DFT results

vacuum-separated HfO2 (101) slab containing 8 cation planes and constructed from the nonpolar orthorhombic structure (space group Pbcn), indexing cell 4.9 Å × 5.7 Å × 5.2 Å, H2O uptake of 2 per 41 Å² per side; LDA on r2SCAN+rVV10 geometries (remark: not checked against measurements); E_form from bulk monoclinic P21/c and free molecular H2O at 0 K 254.3 meV per cation; E(parent bulk) − E(monoclinic P21/c bulk) 184.9 meV per cation
free-standing Hf0.5Zr0.5O2 slab (parent phase: tetragonal P42/nmc, orientation: (001), cation layers: 8), 3.6 x 3.6 x 5.2 Å reference cell for hkl, interleaved Hf and Zr planes, top and bottom surfaces each with 2 H2O adsorbed per 26 Å² cell; r2SCAN+rVV10 (remark: not checked against measurements; it may have no barrier to the lower form; only metastable); E_form from bulk monoclinic P21/c and free molecular H2O at 0 K 94.9 meV per cation; energy relative to the most stable structure found for this film 78 meV per cation
a free-standing (001) film of 6 cation layers cut from monoclinic (P21/c) ZrO2, with 3 H2O taken up on each face per 27 Å² cell; HSE06 on r2SCAN+rVV10 geometries (remark: not checked against measurements); E_form from bulk monoclinic P21/c and free molecular H2O at 0 K -52.7 meV per cation